DFT results

| Crystal | Symmetry | Case | Method | Remark | Result |
|---|---|---|---|---|---|
| Zr2Sr2N5 | No. 123 | - | SG4 | - | average DOS within approximately ±0.2 eV of the Fermi level 0.561 states/eV per atom; Hill-averaged shear modulus GH 38.96 GPa; Hill Young's modulus EH 105.2 GPa; elastic stiffness c11 189.2 GPa; elastic stiffness c12 94.35 GPa; elastic stiffness c13 84.87 GPa |
| SnTaHfSe6 | No. 8 | - | r2SCAN+D3(BJ) | - | average DOS within approximately ±0.2 eV of the Fermi level 0.235 states/eV per atom |
| NbV3CN3 | P3m1 | on the lattice of NbMo3CN3 | TPSS | doubtful: the cells may be in different spin or electronic states, so their differences needn't come from the stated change | average DOS within approximately ±0.2 eV of the Fermi level 0.724 states/eV per atom |
| NbWMoS6 | P3m1 | - | rev-vdW-DF2 | - | average DOS within approximately ±0.2 eV of the Fermi level 0.301 states/eV per atom |